Crystal & Symmetry & System & Functional & Remark & Result \\
\hline
CuInHfSe4 & Imma & Mn substituting for Cu, 1 in 4 & WC & doubtful: it includes the strain energy of another functional's geometry & substitution energy -0.15 eV \\
MoWNi8 & P2/m & - & PET-OMat-S (machine-learned potential) & doubtful & energy of mixing from MoNi4 and WNi4 in the R-3m structure -1.044 meV/atom \\
MnPd3Ga2 & P4/mmm & - & r2SCAN meta-GGA & - & lattice constant a 3.131 Å; lattice constant c 8.966 Å; density 9.705 g/cm³; mean distance to the nearest neighbour 2.648 Å; shortest distance between two atoms 2.623 Å \\
Cu2BSe3 (100) surface & Cmc2_1 & 11.0 Å film & r2SCAN meta-GGA & - & mean distance to the nearest neighbour 2.144 Å; distance between the film's outermost nuclei 9.140 Å; shortest distance between two atoms 2.021 Å \\
MgPb7Se8 & P-1 & In substituting for Pb (site 3 of 4), 1 in 14 & r²SCAN+rVV10 & - & calculated widest gap near the Fermi level 0.331 eV; calculated gap between filled and empty levels 0.000 eV \\
lanthanum diantimonide & P4/nmm & - & N12 & - & density of states within about 0.2 eV of the Fermi level 0.744 states/eV per atom \\
Au3SnBi3 & R-3 & (10-11) surface, 13.6 Å film & DFT (PBEsol) & - & work function 4.06 eV \\
OsBiSe (001) surface & P2_1/c & 12.0 Å film & optPBE-vdW & - & work function 4.63 eV \\